{"formula": "reaction Al(CH3CH(CH2)CH3)3Cl* + TiCl3* → Al(CH3CH(CH2)CH3)2Cl* + Ti(CH3CH(CH2)CH3)Cl3* on Al-terminated γ-TiAl(110)", "xc": "r²SCAN+rVV10//rev-vdW-DF2", "remark": "this method puts whole depositions too far uphill; the energy of spin polarization is rev-vdW-DF2's; the slab's lower magnetic state isn't used", "surface reaction energy ΔE, each adsorbate in its own cell [eV]": -0.83}
{"formula": "CH2NH* dissociation to CH2* + NH* on TaSi2(10-12)-Si", "xc": "RPBE//rev-vdW-DF2", "remark": "not checked against measurements; the surface itself rearranges", "surface reaction energy ΔE, each adsorbate in its own cell [eV]": -0.83}
{"formula": "surface reaction RhF_ad → Rh_ad + F_ad on Si/Rh(111) (Si precoverage 15.9 atoms nm⁻²)", "case": "slab cell with a surface area of 1.01 nm²", "xc": "RPBE//rev-vdW-DF2", "remark": "this method puts whole depositions too far uphill", "surface reaction energy ΔE, each adsorbate in its own cell [eV]": -0.58}
{"formula": "amorphous WO3 with 4.1 × 10¹⁴ OH/cm² (model of W native oxide)", "case": "reaction O-H* + MoO2Cl2 → O-MoO2Cl* + HCl at a full inhibitor layer of bis(dimethylamino)dimethylsilane (bound by SiMe2(NMe2)2 + 2 H* → SiC4H13N* + C2H7N; 2.0 per nm²), less one molecule per cell,, in-plane cell area 1.46 nm²", "xc": "r²SCAN+rVV10", "remark": "not checked against measurements; one patch of a glass that a learned potential made", "reaction energy before product desorption, relative to the separated reactants [eV]": -1.06, "reaction energy from the separated reactants to the separated products [eV]": -0.52}
{"formula": "reaction Mo((CH3)3CNH)(NH3)* → Mo((CH3)3CNH2)(NH2)* on Mo/N-terminated β-Mo2N(001)", "xc": "r²SCAN+rVV10//rev-vdW-DF2", "remark": "this method puts whole depositions too far uphill", "surface reaction energy ΔE, each adsorbate in its own cell [eV]": -0.06}
{"formula": "BH3(a) → BH2(a) + H(a) on the Mo(321) facet", "xc": "r²SCAN+rVV10//rev-vdW-DF2", "remark": "not checked against measurements", "surface reaction energy ΔE, each adsorbate in its own cell [eV]": -0.73}
{"formula": "clean Ru(0001)", "case": "reaction HfI4 → HfI3* + I* at a full inhibitor layer of trimethoxy(propyl)silane (bound by Si(nPr)(OMe)3 → SiC6H15O3* + ½ H2; 1.9 per nm²), in-plane cell area 1.57 nm²", "xc": "optB88-vdW//r²SCAN+rVV10", "remark": "not checked against measurements; other bonds change too; the inhibitors move aside, over an unknown barrier", "reaction energy before product desorption, relative to the separated reactants [eV]": -2.85}
{"formula": "SiHI* → SiI* + H* on the Si-terminated Mo3Si(110) surface", "xc": "RPBE//rev-vdW-DF2", "remark": "not checked against measurements", "surface reaction energy ΔE, each adsorbate in its own cell [eV]": 0.08}
{"formula": "reaction NiCp(NO)* → Ni(cyclo[CCHCHCHCH])(NO)* + H* on Ni-terminated δ-Ni2Si(100) (axes b < a < c)", "xc": "rev-vdW-DF2", "remark": "this method puts whole depositions too far uphill", "surface reaction energy ΔE, each adsorbate in its own cell [eV]": 0.84}
{"formula": "the reaction Ta(NH)Br5* + H* → Ta(NH)Br4* + HBr* on N-terminated ε-TaN(10-11)", "xc": "optB88-vdW//rev-vdW-DF2", "remark": "this method puts whole depositions too far uphill", "surface reaction energy ΔE, each adsorbate in its own cell [eV]": -0.10}
{"formula": "a-BN (sp²)", "case": "reaction B-N + NH3 → B-NH2 + H-N of one molecule with one B-N bond, local geometry of one bond selected for a low transition state: length 1.48 Å, B–N–B angles involving it 102° and 143°, 3 N nearest neighbours at the attacked B, 3 B at the leaving N", "xc": "rev-vdW-DF2 on r²SCAN+rVV10 geometries", "remark": "the same calculation in r2SCAN+rVV10 missed its lab check on reaction energies; the glass is a bond-switching model; other bonds change too", "ΔE_r with respect to the isolated gas molecule and the empty glass host (exothermic if < 0) [eV]": -2.49}
{"formula": "reaction OH* → H* + O* on Ni/Si-terminated NiSi(010) (axes b < a < c)", "xc": "r²SCAN+rVV10//rev-vdW-DF2", "remark": "not checked against measurements", "surface reaction energy ΔE, each adsorbate in its own cell [eV]": -0.55}
{"formula": "Al(CH3)Cl* fragmentation step giving AlCl* + CH3* on an W(110) slab", "xc": "RPBE//rev-vdW-DF2", "remark": "this method puts whole depositions too far uphill; a bond is so stretched that an adsorbate may be little more than its pieces", "surface reaction energy ΔE, each adsorbate in its own cell [eV]": -0.31}
{"formula": "PtO2(a) → PtO(a) + O(a) on the Pt(111) facet", "xc": "rev-vdW-DF2", "remark": "this method puts whole depositions too far uphill", "surface reaction energy ΔE, each adsorbate in its own cell [eV]": 0.15}
{"formula": "Si(001) 2×1 surface without co-adsorbates", "case": "reaction Cl* + H* → HCl(g) (recombinative desorption) at the two atoms of one dimer (Si-Cl and Ge-H), in-plane supercell area 2.36 nm²", "xc": "r²SCAN+rVV10", "remark": "not checked against measurements", "ΔE_rxn (separated products) [eV]": 2.49}
{"formula": "amorphous SiO2 with 4.1 OH/nm²", "case": "reaction O-H* + Si2Cl6 → O-SiCl3* + SiHCl3, in-plane cell area 1.45 nm²", "xc": "ωB97M-V//r²SCAN+rVV10", "remark": "not checked against measurements; one patch of a glass that a learned potential made; the slab has a lower form", "reaction energy before product desorption, relative to the separated reactants [eV]": -2.18, "reaction energy from the separated reactants to the separated products [eV]": -1.51, "annealed-surface reaction energy, separated reactants to separated products [eV]": -1.65, "energy required to desorb the gaseous product [eV]": 0.68}